{"compound": "cubic cesium manganese trichloride", "method": "r²SCAN+U", "max. atomic moment [Bohr magnetons]": 4.50, "μ0M [T]": 0.00, "energy of the lowest non-ferromagnetic order relative to the ferromagnetic state [meV per magnetic atom]": -31}
{"compound": "Nb1 O8 Rb1 V2", "space_group": "Pnma", "method": "r²SCAN+rVV10", "formation energy from the elements [eV per atom]": -2.69}
{"compound": "ordered Mg0.5Hg1.5Hf", "space_group": "P4/mmm", "method": "DFT-r2SCAN", "elastic shear modulus [GPa]": 35, "Young's modulus (Y) [GPa]": 94}
{"compound": "Ac4 Bi1 Pd5", "space_group": "Immm", "method": "DFT-r2SCAN", "formation energy from the elements [eV per atom]": -0.88}
{"compound": "B1 Ca2 Rh3", "space_group": "R-3m", "method": "DFT-r2SCAN", "total magnetic moment per atom [Bohr magnetons per atom]": 0.00}
{"compound": "LaIr2SnSi", "space_group": "P4/nmm", "method": "DFT-r2SCAN", "cell volume per atom [Å^3/atom]": 19.4}
{"compound": "dipotassium oxalate", "space_group": "Pbam", "method": "DFT-r2SCAN", "density ρ [g/cm^3]": 2.43, "cohesive energy Ec [eV per atom]": 5.22}
{"compound": "Ca2 H4 Sr1 Te1", "space_group": "P4/mmm", "system": "start: r²SCAN", "method": "G0W0 from r²SCAN", "smallest vertical quasi-particle gap at the G₀W₀ level with an r²SCAN reference [eV]": 3.10, "ΔEg (direct minus fundamental, G0W0 from r²SCAN) [eV]": 1.24}
{"compound": "Na2 P3", "space_group": "Fmmm", "method": "DFT-r2SCAN", "formation energy from the elements [eV per atom]": -0.43}
{"compound": "Co5 Pm1", "space_group": "P6/mmm", "method": "DFT-r2SCAN", "remark": "4f moments left out", "max. atomic moment [Bohr magnetons]": 1.86, "μ0M [T]": 1.09, "magnitude of the spin polarization at the Fermi level [%]": 70}
{"compound": "Na2Mn3Cl8", "space_group": "R-3m", "system": "compare: mixture", "method": "RPBE against the same mixture", "energy above the competing-phase mixture (RPBE) [meV atom⁻¹]": 5}
{"compound": "B20 osmium monosilicide", "method": "r²SCAN+rVV10", "elastic shear modulus [GPa]": 90, "Young's modulus (Y) [GPa]": 240}